Computed values

PBEsol predicts that Cd2Sb2Sr (space group P-3m1, No. 164) has a formation energy from the elements of -0.50 eV atom⁻¹.

rev-vdW-DF2 gives Pt2Se6Zr (space group C2/m, No. 12) a formation energy from the elements of -0.66 eV atom⁻¹.

PET-OMat-S (machine-learned potential) gives AuCa6Pt2 (space group P-31m, No. 162) a formation energy from the elements of -0.64 eV atom⁻¹.

LDA predicts that Sc2Te3 (space group Fmm2, No. 42) (remark: doubtful: it includes the strain energy of another functional's geometry) has a formation energy from the elements of -1.22 eV atom⁻¹.

r²SCAN predicts that Cu3NiS2Se2 (space group Cmm2, No. 35) has a formation energy from the elements of -0.22 eV atom⁻¹.

TM gives HgIn3Sr (space group I4mm, No. 107) (remark: doubtful: it includes the strain energy of another functional's geometry) a formation energy from the elements of -0.34 eV atom⁻¹.

PET-OMat-S (machine-learned potential) gives ordered Ga0.2Sc0.8N (space group R-3m, No. 166) a formation energy from the elements of -1.57 eV atom⁻¹.

MACE-MPA-0 (machine-learned potential) predicts that IrSn2 (space group C2/m, No. 12) has a formation energy from the elements of -0.24 eV atom⁻¹.

r²SCAN gives CuO8SiZn5 (space group Immm, No. 71) a formation energy from the elements of -1.70 eV atom⁻¹.

r²SCAN predicts that Ag5Co (space group Cmmm, No. 65) (remark: not the ground state) has a formation energy from the elements of 0.18 eV atom⁻¹.

rSCAN gives NaHg (space group Pm-3m) (remark: doubtful: it includes the strain energy of another functional's geometry) a formation energy from the elements of -0.27 eV atom⁻¹. In the lab, NaHg (Cmcm) shows a formation enthalpy of -11 kcal/mol, or -0.239 eV/atom.

WC gives HfO6TaV2 (space group R3, No. 146) (remark: not the ground state; doubtful: it includes the strain energy of another functional's geometry) a formation energy from the elements of -2.61 eV atom⁻¹.

HSE06 gives Cl6Cs2InLi (space group Fm-3m, No. 225) (remark: doubtful: it includes the strain energy of another functional's geometry) a formation energy from the elements of -1.76 eV atom⁻¹.

vdW-DF3-opt2 gives Ag2PbSnTe4 (space group Fmm2, No. 42) (remark: doubtful: it includes the strain energy of another functional's geometry) a formation energy from the elements of -0.08 eV atom⁻¹.

BEEF-vdW predicts that Ga2IrLa (space group Cmcm, No. 63) has a formation energy from the elements of -0.72 eV atom⁻¹.

LAK predicts that O6PdTa2 (space group P42/mnm, No. 136) (remark: doubtful: it includes the strain energy of another functional's geometry) has a formation energy from the elements of -2.53 eV atom⁻¹.